Calculated properties

Formula; Method; Mean segregation energy ΔE_seg per point defect [eV]; Grain boundary energy (GBE) [J m-2]; Grain boundary excess volume [Å]
Cu Σ9(221) GB with S substituted at the compressed site; PET-MAD (a learned potential, grain ang: 16, relaxed ang: 12); 0.19; 1.03; 0.931
a Σ9(221) grain boundary in Cu with C in hole 1 and C in hole 3 and C for its roomy atom and its tight atom taken out; PET-MAD (a learned potential); -0.725; -0.557; 1.57
(10-11) grain boundary in Ru with S substituted at the large-volume site (2× supercell); PET-MAD (a learned potential); 0.162; 0.497; 0.667